First-principles data

Task: estimate the r2SCAN result for a Ga atom (bonded to 4 O; 2.99 Å from the defect) at an O vacancy holding one H (charge -1; as H on metal; the missing O was bonded to 2 In and 1 Zn; nearest metals In at 1.8 Å, In at 1.8 Å, Zn at 2.0 Å, Ga at 3.0 Å and Ga at 3.4 Å) in amorphous InGaZnO4 (cooled at 3 K/ps) (remark: such values missed their lab check; a learned potential made the glass; metals trap two of the electrons, and in HSE06 such forms are almost never as stable as charge +1; the sign means little, as η is near 1).
Answer: ⁷¹Ga QCC (C_Q) 17.0 MHz and quadrupolar asymmetry 0.92